Simulation summary

Compound; Space group; Functional; Valence spin splitting [meV]; Valence spin splitting coefficient α [eV Å]; Conduction spin splitting [meV]; Conduction spin splitting coefficient α [eV Å]
RbVO3; Pbcm; r2SCAN with spin–orbit coupling; 0.00; 0.00; 0.00; 0.00